Computed values

When orthorhombic Fr2TiF5 (francium titanium fluoride) (Pmmm) is calculated with r2SCAN+U, the nearest neighbours (Ti–F) is 1.95 Å and the nearest neighbours (Fr–F) is 3.19 Å.
When triclinic C12H11CdCl2N5O3 (P-1) is calculated with r2SCAN+rVV10, the nearest neighbours (N–H) is 1.02 Å, the nearest neighbours (C–H) is 1.08 Å, the nearest neighbours (C–O) is 1.22 Å, the nearest neighbours (O–N) is 1.23 Å, the nearest neighbours (C–N) is 1.29 Å and the nearest neighbours (Cd–N) is 2.31 Å.
We ran r2SCAN meta-GGA on Rb4KCu3F12 (I4/mmm) and found that its nearest neighbours (Cu–F) is 1.82 Å, its nearest neighbours (K–F) is 2.36 Å and its nearest neighbours (Rb–F) is 2.99 Å.
When La3Pd2Cu (P4/mmm) is calculated with r2SCAN meta-GGA, the nearest neighbours (La–Cu) is 3.16 Å and the nearest neighbours (La–Pd) is 3.18 Å.
We ran r2SCAN meta-GGA on monoclinic Ti4GeSi3 (P21/m) and found that its nearest neighbours (Si–Si) is 2.39 Å, its nearest neighbours (Ge–Si) is 2.47 Å, its nearest neighbours (Ti–Si) is 2.55 Å and its nearest neighbours (Ti–Ge) is 2.57 Å.
We ran r2SCAN meta-GGA on monoclinic SrY5S6 (strontium yttrium sulfide) (C2/m) and found that its nearest neighbours (Y–S) is 2.74 Å and its nearest neighbours (Sr–S) is 2.86 Å.
When tetragonal Mg14TiVO16 (magnesium titanium vanadium oxide) (P4/mmm) is calculated with r2SCAN+U, the nearest neighbours (Mg–O) is 2.05 Å, the nearest neighbours (Ti–O) is 2.12 Å and the nearest neighbours (V–O) is 2.12 Å.
When monoclinic Mg2PdAu8 intermetallic (C2/m) is calculated with r2SCAN meta-GGA, the nearest neighbours (Mg–Au) is 2.80 Å, the nearest neighbours (Pd–Au) is 2.84 Å and the nearest neighbours (Au–Au) is 2.85 Å.
When Co2PdPt (P4/nmm) is calculated with r2SCAN meta-GGA, the nearest neighbours (Co–Co) is 2.44 Å, the nearest neighbours (Co–Pd) is 2.62 Å and the nearest neighbours (Co–Pt) is 2.65 Å.
When Rb2Ce2NpS6 (C2/m) is calculated with r2SCAN+rVV10, the nearest neighbours (Np–S) is 2.71 Å, the nearest neighbours (Ce–S) is 2.84 Å and the nearest neighbours (Rb–S) is 3.35 Å.
We ran r2SCAN+rVV10 on BaPt(CN)4·4H2O (C2/c) and found that its nearest neighbours (O–H) is 0.97 Å, its nearest neighbours (C–N) is 1.16 Å, its nearest neighbours (Pt–C) is 1.97 Å and its nearest neighbours (Ba–O) is 2.83 Å.
When monoclinic Zr2RhIrAs2 (zirconium rhodium iridium arsenide) (Pm) is calculated with r2SCAN meta-GGA, the nearest neighbours (Rh–As) is 2.62 Å, the nearest neighbours (Zr–Rh) is 2.63 Å and the nearest neighbours (Ir–As) is 2.64 Å.
When tetragonal Li2PbBeO4 (lithium lead beryllium oxide) (I-4) is calculated with r2SCAN meta-GGA, the nearest neighbours (Be–O) is 1.66 Å, the nearest neighbours (Li–O) is 1.94 Å and the nearest neighbours (Pb–O) is 2.07 Å.
When Mg2NiBr6 (C2/m) is calculated with r2SCAN+U+rVV10, the nearest neighbours (Ni–Br) is 2.57 Å and the nearest neighbours (Mg–Br) is 2.65 Å.
When monoclinic Ca3Pd7As4 (calcium palladium arsenide) (C2/m) is calculated with r2SCAN meta-GGA, the nearest neighbours (Pd–As) is 2.50 Å, the nearest neighbours (Ca–As) is 3.01 Å and the nearest neighbours (Ca–Pd) is 3.02 Å.
We ran r2SCAN meta-GGA on tetragonal CeBiNpN2 (cerium bismuth neptunium nitride) (I4mm) and found that its nearest neighbours (Np–N) is 2.22 Å, its nearest neighbours (Ce–N) is 2.29 Å and its nearest neighbours (Ce–Bi) is 3.62 Å.
When cubic Zr4Sb3 (zirconium antimonide) (I-43d) is calculated with r2SCAN meta-GGA, the nearest neighbours (Zr–Sb) is 2.94 Å.
We ran r2SCAN+rVV10 on TlAg3Br6Cl2 (C2/m) and found that its nearest neighbours (Ag–Cl) is 2.42 Å, its nearest neighbours (Ag–Br) is 2.69 Å and its nearest neighbours (Tl–Br) is 2.76 Å.
When monoclinic C16H18N2O3 (P21) is calculated with r2SCAN+rVV10, the nearest neighbours (H–O) is 0.97 Å, the nearest neighbours (H–N) is 1.01 Å, the nearest neighbours (C–H) is 1.08 Å, the nearest neighbours (C–O) is 1.25 Å and the nearest neighbours (C–C) is 1.38 Å.
When tetragonal La2Pd3PtSb4 (lanthanum palladium platinum antimonide) (P-4m2) is calculated with r2SCAN meta-GGA, the nearest neighbours (Pd–Sb) is 2.60 Å, the nearest neighbours (Pt–Sb) is 2.69 Å and the nearest neighbours (La–Pd) is 3.43 Å.
When monoclinic C8H8INO (P21/c) is calculated with r2SCAN+rVV10, the nearest neighbours (H–N) is 1.02 Å, the nearest neighbours (C–H) is 1.08 Å, the nearest neighbours (C–O) is 1.23 Å, the nearest neighbours (C–C) is 1.39 Å and the nearest neighbours (C–I) is 2.10 Å.
We ran r2SCAN meta-GGA on orthorhombic Ti6VGa intermetallic (Amm2) and found that its nearest neighbours (Ti–V) is 2.75 Å, its nearest neighbours (Ti–Ti) is 2.78 Å and its nearest neighbours (Ti–Ga) is 2.79 Å.
We ran r2SCAN meta-GGA on tetragonal Y14ScZr intermetallic (P4/mmm) and found that its nearest neighbours (Y–Zr) is 3.52 Å, its nearest neighbours (Y–Y) is 3.53 Å and its nearest neighbours (Y–Sc) is 3.54 Å.
We ran r2SCAN meta-GGA on monoclinic PdAu3Sn4 intermetallic (P2/c) and found that its nearest neighbours (Pd–Sn) is 2.75 Å and its nearest neighbours (Au–Sn) is 2.80 Å.
We ran r2SCAN meta-GGA on hexagonal YPdSn intermetallic (P-62m) and found that its nearest neighbours (Pd–Sn) is 2.79 Å and its nearest neighbours (Y–Sn) is 3.07 Å.
We ran r2SCAN meta-GGA on orthorhombic Sc3AlGe2 (scandium aluminum germanide) (Immm) and found that its nearest neighbours (Al–Ge) is 2.76 Å and its nearest neighbours (Sc–Ge) is 2.76 Å.
We ran r2SCAN meta-GGA on monoclinic KCm2NbO6 (C2/m) and found that its nearest neighbours (Nb–O) is 1.83 Å, its nearest neighbours (Cm–O) is 2.30 Å and its nearest neighbours (K–O) is 2.60 Å.
We ran r2SCAN meta-GGA on orthorhombic La3MgCu3 intermetallic (Cmcm) and found that its nearest neighbours (Cu–Cu) is 2.50 Å, its nearest neighbours (Mg–Cu) is 2.93 Å and its nearest neighbours (La–Cu) is 2.99 Å.
When tetragonal MgNi3Zn4 intermetallic (P4/mmm) is calculated with r2SCAN meta-GGA, the nearest neighbours (Ni–Zn) is 2.49 Å and the nearest neighbours (Mg–Ni) is 2.68 Å.
We ran r2SCAN meta-GGA on orthorhombic Y6PtS4 (yttrium platinum sulfide) (Cmcm) and found that its nearest neighbours (Y–S) is 2.73 Å and its nearest neighbours (Y–Pt) is 2.84 Å.
When monoclinic CaLa3Ir intermetallic (C2) is calculated with r2SCAN meta-GGA, the nearest neighbours (La–Ir) is 2.66 Å and the nearest neighbours (Ca–Ir) is 2.87 Å.
When monoclinic PuTiBr6 (plutonium titanium bromide) (C2/m) is calculated with r2SCAN+U+rVV10, the nearest neighbours (Ti–Br) is 2.57 Å and the nearest neighbours (Pu–Br) is 2.86 Å.